DFT results

crystal & symmetry & functional & result \\
\hline
BaCaAu2Sb2 & P-3m1 & PBEsol & bulk modulus 55 GPa \\
SrAgO₂ & P4/mmm, tetragonal & BEEF-vdW & volume 15.7 Å³ per atom \\